Calculated properties

r²SCAN+U+rVV10 predicts that monoclinic Ni<sub>2</sub>Te<sub>3</sub>O<sub>8</sub> (space group C2/c) has a volume of 13.9 Å^3/atom.